DFT results

Within transition-state theory on rev-vdW-DF2//r2SCAN+rVV10, the reaction O-H* + HfCl4 → O-HfCl3* + HCl at a full inhibitor layer of butyltrihydroxysilane (bound by Si(nBu)(OH)3 + OH* → SiC4H11O3* + H2O; 4.2 per nm²), less one molecule per cell, on a-HfO₂ (6.7 OH/nm²) (1.19 nm² cell, gas at 10 Pa) (remark: not checked against measurements; from a constrained structure, not a true saddle; one patch of a glass that a learned potential made; the reference layer relaxed to a lower form; the separated products may be too high; with estimated vibrations) is found to have a log10 of net reaction events per site per second at 150 °C, disregarding competing reactions of -3.2, a log10 of net reaction events per site per second at 250 °C, disregarding competing reactions of -0.6 and a log10 of net reaction events per site per second at 350 °C, disregarding competing reactions of -0.4.